Simulation summary

We ran PET-OMAD-S (machine-learned potential) on CN2Ta2W in Pm, No. 6 and found that its minimum optical phonon frequency ω_min at the Γ point (imaginary modes negative) is 142.6 cm^-1.
When Ag2CeGa in Fm-3m, No. 225 is calculated with SevenNet-0 (machine-learned potential), the minimum optical phonon frequency ω_min at the Γ point (imaginary modes negative) is 80.98 cm^-1.
We ran r²SCAN on Ba2C3 in Pnnm, No. 58 and found that its minimum optical phonon frequency ω_min at the Γ point (imaginary modes negative) is 56.90 cm^-1.
When GeNbTa in Fmmm, No. 69 (-1% uniaxial strain parallel to [001]) is calculated with SevenNet-0 (machine-learned potential), the minimum optical phonon frequency ω_min at the Γ point (imaginary modes negative) is 62.39 cm^-1.
When Hg4ZnS5 in I-4m2 is calculated with Stillinger-Weber (force field), the minimum optical phonon frequency ω_min at the Γ point (imaginary modes negative) is 35.26 cm^-1.
When lithium cyanide in Pnma, No. 62 is calculated with HSE (remark: doubtful: two programs disagree under PBEsol), the minimum optical phonon frequency ω_min at the Γ point (imaginary modes negative) is 62.23 cm^-1.
We ran GGA-PBEsol on Nb2ReZn in P4/mmm, No. 123 and found that its minimum optical phonon frequency ω_min at the Γ point (imaginary modes negative) is 138.4 cm^-1.
We ran vdW-DF on PRhTi in F-43m, No. 216 and found that its minimum optical phonon frequency ω_min at the Γ point (imaginary modes negative) is 248.1 cm^-1.
We ran rVV10 on AsF3 in Cmcm (remark: doubtful: it relaxed to a cell whose proportions differ from the given one's by over 8%) and found that its minimum optical phonon frequency ω_min at the Γ point (imaginary modes negative) is -250.4 cm^-1.
We ran HSE on PbS3Sn in C2/m, No. 12 and found that its minimum optical phonon frequency ω_min at the Γ point (imaginary modes negative) is -39.00 cm^-1.
We ran GGA-PBEsol on AuAlI4 in I-4 and found that its minimum optical phonon frequency ω_min at the Γ point (imaginary modes negative) is 23.38 cm^-1, its one-third of the trace of the high-frequency dielectric tensor is 4.957, its static refractive index n(0) averaged over directions is 2.226 and its Δn (n_e − n_o) is 0.061.
We ran r2SCAN+D3(BJ)-ATM on zinc selenide (ε = +3% along [001], all other strain components zero) and found that its minimum optical phonon frequency ω_min at the Γ point (imaginary modes negative) is 197.4 cm^-1, its one-third of the trace of the high-frequency dielectric tensor is 6.439 and its static refractive index n(0) averaged over directions is 2.537. Measurements on unstrained ZnSe (F-43m) find an electronic permittivity of 5.8 and a refractive index of 2.42 (mid-infrared).
When MgZr2N in R3m is calculated with PET-OMat-S (machine-learned potential), the minimum optical phonon frequency ω_min at the Γ point (imaginary modes negative) is 120.6 cm^-1.
When magnesium indium selenide in I-42m, No. 121 ((110) in-plane biaxial strain of +0.8%) is calculated with r²SCAN, the minimum optical phonon frequency ω_min at the Γ point (imaginary modes negative) is 65.00 cm^-1.
We ran HSE on Cu3Sn in P63/mmc, No. 194 and found that its minimum optical phonon frequency ω_min at the Γ point (imaginary modes negative) is 87.07 cm^-1.
When In3Ga2Al2As7 in I-4m2 is calculated with r²SCAN, the minimum optical phonon frequency ω_min at the Γ point (imaginary modes negative) is 40.84 cm^-1.
When ordered Cd0.5Zn0.5Te in Pmm2, No. 25 ((001) in-plane biaxial strain of -1%) is calculated with GGA-PBEsol, the minimum optical phonon frequency ω_min at the Γ point (imaginary modes negative) is 27.15 cm^-1.
When SrCaZnGa in Amm2 is calculated with PET-OMat-S (machine-learned potential) (remark: doubtful: it relaxed to a cell whose proportions differ from the given one's by over 8%), the minimum optical phonon frequency ω_min at the Γ point (imaginary modes negative) is 88.39 cm^-1.
When AgLa2Si in Fm-3m, No. 225 is calculated with GGA-PBEsol, the minimum optical phonon frequency ω_min at the Γ point (imaginary modes negative) is 73.19 cm^-1.
When magnesium telluride in R-3m, No. 166 (+1% uniaxial strain parallel to [11-20]) is calculated with PET-OMat-S+D3(BJ) (machine-learned potential), the minimum optical phonon frequency ω_min at the Γ point (imaginary modes negative) is 60.45 cm^-1.
We ran PET-OMAD-S (machine-learned potential) on BaBi in P-6m2, No. 187 and found that its minimum optical phonon frequency ω_min at the Γ point (imaginary modes negative) is 52.84 cm^-1.
We ran rVV10 on Bi2Cu2O2SSe in P4mm, No. 99 (ε = +2.4% along [001], all other strain components zero) and found that its minimum optical phonon frequency ω_min at the Γ point (imaginary modes negative) is 15.80 cm^-1.
When Al2BaNiZn in I4mm, No. 107 is calculated with r²SCAN, the minimum optical phonon frequency ω_min at the Γ point (imaginary modes negative) is 97.28 cm^-1.
When vanadium aluminum carbide MAX phase in P63/mmc, No. 194 (-1% uniaxial strain parallel to [11-20]) is calculated with GGA-PBEsol, the minimum optical phonon frequency ω_min at the Γ point (imaginary modes negative) is 110.4 cm^-1.
We ran r2SCAN+D3(BJ) on H2HgF4 in C2/m (at 3 GPa) and found that its minimum optical phonon frequency ω_min at the Γ point (imaginary modes negative) is 102.0 cm^-1.
When HSY in P63/mmc, No. 194 ((11-20) in-plane biaxial strain of +2%) is calculated with LDA, the minimum optical phonon frequency ω_min at the Γ point (imaginary modes negative) is 125.2 cm^-1.
We ran r²SCAN on BaSr3Zn2 in P4mm (+1% uniaxial strain along [001]) and found that its minimum optical phonon frequency ω_min at the Γ point (imaginary modes negative) is 28.95 cm^-1.
We ran PET-OMat-S (machine-learned potential) on AlNbTa in Imma, No. 74 and found that its minimum optical phonon frequency ω_min at the Γ point (imaginary modes negative) is 48.14 cm^-1.
When orthorhombic zinc silicon nitride in Pna21, No. 33 ([001], [100] shear strain component = +1.8%) is calculated with GGA-PBEsol, the minimum optical phonon frequency ω_min at the Γ point (imaginary modes negative) is 141.1 cm^-1, the one-third of the trace of the high-frequency dielectric tensor is 5.202 and the static refractive index n(0) averaged over directions is 2.281. In experiments on ZnSiN2 (Pna21), the refractive index is 2.205 (film, at 676.4 nm, along c, TE max guided mode, assumed to be n_z).
When ordered Si0.5Sn0.25Ge0.25 in Cc, No. 9 (ε = +2% along [001], all other strain components zero) is calculated with HSE, the minimum optical phonon frequency ω_min at the Γ point (imaginary modes negative) is 81.59 cm^-1.
When LaZnCu4 in F-43m is calculated with PET-OMat-S (machine-learned potential), the minimum optical phonon frequency ω_min at the Γ point (imaginary modes negative) is 96.14 cm^-1.
When ordered AlP0.5As0.25Sb0.25 in R3m, No. 160 is calculated with r²SCAN, the minimum optical phonon frequency ω_min at the Γ point (imaginary modes negative) is 55.27 cm^-1, the orientation-averaged phonon thermal conductivity at 300 K is 31.99 W/m·K, the lattice thermal conductivity κ_⊥ (normal to c) at 300 K is 40.64 W/m·K and the Tr(κ_L)/3 at 300 K with zero isotopic mass variance is 32.27 W/m·K.